PBE predicts that ZrAlB4 [No. 47] (+2% equibiaxial strain in (001)) has a lowest q = 0 optical phonon frequency ν_opt (minus sign if imaginary) of 118.7 cm⁻¹.

PBEsol predicts that Al2PAs [P-4m2] (+1.8% shear strain between [100] and [001]) has a lowest q = 0 optical phonon frequency ν_opt (minus sign if imaginary) of 113.5 cm⁻¹.